Computed values

At the r2SCAN meta-GGA level, an O atom (bonded to 2 In, 1 Ga and 1 Zn; 3.50 Å from the defect) at interstitial H (charge -1; as a hydroxyl; nearest metals Zn at 2.6 Å, In at 2.7 Å, In at 2.7 Å, Ga at 3.0 Å and Ga at 3.3 Å) in InGaZnO4 (amorphous, low density, 5.24 g/cm³) (remark: such values missed their lab check; a learned potential made the glass; metals trap two of the electrons, and in HSE06 such forms are almost never as stable as charge +1; includes a lasting rearrangement of the glass) shows a quadrupole coupling C_Q of ¹⁷O of 3.10 MHz and a field-gradient asymmetry η of 0.07.